Simulation summary

reaction Rh(MeCp)(chd)* → Rh(chd)* + (MeCp)* on Rh(111) precovered with 10.2 H per nm², 1.57 nm² cell, chd: 1,3-cyclohexadiene; r2SCAN+rVV10//rev-vdW-DF2 (remark: the same calculation in rev-vdW-DF2 missed its lab check on clean surfaces' barriers; the path may rise further; any barrier to entering the layer is left out; only an estimate, as no saddle converged; the slab's lower magnetic state isn't used); energy of the transition state relative to the gas-phase reactant -1.10 eV
surface reaction N2H4(ads) → 2 NH2(ads) on Ir(111) with PF3 preadsorbed at a coverage of 2.9 nm⁻², surface cell area 1.03 nm²; optB88-vdW//rev-vdW-DF2 (remark: the same calculation in rev-vdW-DF2 missed its lab check on clean surfaces' barriers; the barrier may be too low, as DFT didn't follow the whole path; any barrier to entering the layer is left out); energy of the transition state relative to the gas-phase reactant -1.50 eV
the reaction Mo(N(CH3)2)4* → Mo(CH3NCH2)(N(CH3)2)3* + H* on Mo(110) precovered with 9.1 NH per nm², 1.75 nm² cell; r2SCAN+rVV10//rev-vdW-DF2 (remark: the same calculation in rev-vdW-DF2 missed its lab check on clean surfaces' barriers; the layer has a lower arrangement that the search missed; the layer rearranges into a higher form than its reference, and a lower one may exist); energy of the transition state relative to the gas-phase reactant -1.22 eV; energy of the transition state less that on the clean surface, both relative to the gas 2.75 eV
reaction Ru(acac)2(CO)2* → Ru(acac)(CO)2* + acac* on Ru(10-15) precovered with 5.9 Si per nm², 1.69 nm² cell, acac: acetylacetonate; RPBE//rev-vdW-DF2 (remark: DFT didn't follow the whole path); energy of the transition state relative to the gas-phase reactant 1.53 eV